Sc2InN3 (P4/nmm), (100) surface, 8.0 Å film
functional: r2SCAN
theoretical VBM–CBM gap: 0.00 eV

YAu2In, (110) film, about 7 Å thick
functional: HSE06
theoretical VBM–CBM gap: 0.00 eV

Sr2Ag(001) (No. 12), film thickness 15.0 Å
functional: PBEsol
theoretical VBM–CBM gap: 0.00 eV

In5AsSb4 (I-4)
functional: GAM
theoretical VBM–CBM gap: 0.00 eV